Simulation summary

With HSE06+D3(BJ), we obtain for C₁₈H₁₀Cl₂Sb₂O₄ in P2₁/c a calculated E_gap of 0.00 eV.
With r2SCAN+D4, we obtain for C₄H₄N₈ in P2₁/c (pressure: 4 GPa) a calculated E_gap of 2.24 eV.
Calculations on TaMoSi₂C₄ in P3m1 (ordered P3m1 structure with 30% unlike-atom pairs) with HSE06 hybrid DFT yield a calculated E_gap of 0.00 eV.
With HSE06 hybrid DFT, we obtain for Bi3AlO in Pm-3m a calculated E_gap of 0.00 eV.
With HSE06 hybrid DFT, we obtain for Hf2SnS3Se3 in P3m1 a calculated E_gap of 0.94 eV.
Calculations on Ga₄SeS₃ in Cm with r2SCAN+D3(BJ) yield a calculated E_gap of 1.73 eV.
With HSE06 hybrid DFT, we obtain for Rh₂CoSi in I4/mmm a calculated E_gap of 0.00 eV.
With HSE06 hybrid DFT, we obtain for SiGe7 in P-4m2 (-1.5% uniaxial strain along [001]) a calculated E_gap of 0.69 eV.
Calculations on Bi₇SbS₁₂ in Pm with HSE06+D3(BJ) yield a calculated E_gap of 1.95 eV.
Calculations on C2H12F6N6Ti in C2/m (at 4 GPa) with vdW-DF-cx yield a calculated E_gap of 2.49 eV.
With DD-RSH-CAM, we obtain for Cs₂NiTeO₆ in P3̄m1 a calculated E_gap of 5.08 eV.
With HSE06 hybrid DFT, we obtain for RbCrSe₂ in C2/c (remark: doubtful: it relaxed to a cell whose proportions differ from the given one's by over 8%) a calculated E_gap of 1.74 eV.